Compound & Symmetry & Case & Theory & Remark & Result \\
\hline
bare NiAl(110) surface & - & surface Al atom (bonded to 6 Ni and 2 Al, and to O of the adsorbate; 0.2 Å above the adsorbate-free surface's top heavy atom) beside intact adsorbed acetic acid, at a coverage of 1.08/nm² & r2SCAN+rVV10 & at best metastable, as a reacted form is lower & shortest Al-Ni bond distance 2.51 Å; longest Al–Ni bond 2.70 Å; shortest Al-Al bond distance 2.87 Å; longest Al-Al bond distance 2.89 Å; bond length between surface Al and adsorbate O 1.93 Å \\
the gas-phase reaction Pt(hfac)2 → Pt(hfac) + hfac & - & hfac: hexafluoroacetylacetonato & a collision-limit estimate on ωB97M-V//PBE0-D3(BJ) & not checked against measurements & common logarithm of an upper bound on the high-pressure-limit rate constant in s⁻¹ at 200 °C -27.8; common logarithm of an upper bound on the high-pressure-limit rate constant in s⁻¹ at 300 °C -18.9; common logarithm of an upper bound on the high-pressure-limit rate constant in s⁻¹ at 400 °C -12.7 \\
a free-standing (010) film of 6 cation layers cut from monoclinic (P21/c) ZrO2 & - & at +1.5% biaxial strain, bare & one-shot HSE06 on r2SCAN+rVV10 orbitals and geometries & not checked against measurements & surface energy σ (mean of both faces, relative to the equally strained crystal) 1.4 J/m²; total energy referenced to the zero-strain bulk monoclinic phase (space group P21/c) 407.8 meV per cation; total energy of the uncleaved crystal at matching strain relative to that of undeformed monoclinic bulk (space group P21/c) 6.3 meV per cation \\
gaseous AlBr3 & - & name: aluminium tribromide & ωB97M-V//ωB97X-D3(BJ) & - & IP_vert 10.88 eV; adiabatic ionisation energy 10.43 eV \\
wurtzite-structure AlN with 33.3% of its cation sites occupied by Lu & - & (0001) film, equibiaxial strain -2%, one SQS realization (Al₃₂Lu₁₆N₄₈), single polarization domain & r2SCAN+rVV10 & - & frozen-ion piezoelectric constant e33 -0.61 C/m²; ion-relaxation contribution to e33 2.20 C/m²; unrelaxed-ion elastic constant C33 393 GPa \\
molybdenum & Im3̄m, No. 229 & unsupported nanowire of diameter 0.86 nm with its axis along [111], made, 10-atom repeat unit & RPBE on rescaled r2SCAN geometries & functionals differ widely on its moments & maximum atomic magnetic moment 0.00 μB \\
gaseous TiCl4(OMe2) & - & name: tetrachloro(dimethyl ether)titanium & binary-encounter-Bethe (BEB) theory on Hartree-Fock orbitals with an ωB97M-V threshold & not checked against measurements; Hartree-Fock's electronic state may differ from DFT's & electron-impact TICS at 100 eV 21.3 Å²; electron-impact TICS at 200 eV 17.0 Å²; electron-impact TICS at 500 eV 9.98 Å²; electron-impact TICS at 1000 eV 6.06 Å² \\
α-cristobalite SiO₂ (101) with silanol number αOH = 4.9 nm⁻² (single silanols) & - & C atom (in a molecule with no bond to the surface; bonded to 3 H and N; one of 2 alike) of intact adsorbed HNMe2, at a coverage of 0.61/nm² & PBEsol ΔSCF on r2SCAN+rVV10 geometries & its lab check passed, but had no case like this & C 1s core ionization energy (relative to the vacuum level of the surface with no adsorbate, calibrated using one experimental peak) 291.28 eV \\